First-principles data

Within HSE06, an O vacancy near the SiO<sub>2</sub>/polar-GaN interfaces (Ga-face (0001) GaN/a-SiO<sub>2</sub> interface 1, site 3.6 Å into the SiO<sub>2</sub>, bonded to 2 Si) (remark: one site in one model; a metastable level; a nearby site is lower; a lower state of another sort isn't counted; this method missed its lab check) is found to have an energy of the +1/0 transition level relative to the valence-band edge of GaN of 2.16 eV, a conduction band minimum of GaN minus the (+1/0) charge transition level of 1.06 eV, a +1/0 trap level above the valence band edge of amorphous SiO<sub>2</sub> of 3.21 eV and a thermodynamic transition level (+1/0), energy below the conduction band minimum of amorphous SiO<sub>2</sub> of 4.26 eV. a Ga vacancy near the interface of Al2O3 on GaN(0001) (6.1 Å into GaN from interface 1, Ga-polarity (0001) face of GaN touching Al<sub>2</sub>O<sub>3</sub>, 4 bonds to N) was studied in HISS (remark: one site in one model; a metastable level in HSE06; the defect moves or rebonds away from this site; not converged with the cell's size; a broken-symmetry spin state; the same calculation in HSE06 missed its lab check), where its energy of the +2/+1 transition level relative to the valence-band edge of GaN equals 1.23 eV. Within HISS, a Ga dangling bond (backed by three N) near the interface of Si3N4 on the polar faces of GaN (0.6 Å into the GaN from interface 1, the Ga face, (0001), of GaN against Si3N4) (remark: one site in one model; the same calculation in HSE06 failed its lab check on Si and SiC) is found to have an energy of the +1/0 transition level relative to the valence-band edge of GaN of 3.01 eV and an energy of the 0/-1 transition level relative to the valence-band edge of GaN of 3.66 eV.